WC gives Ga2CO in No. 156 (remark: doubtful: it includes the strain energy of another functional's geometry) an energy of formation of -0.43 eV per atom.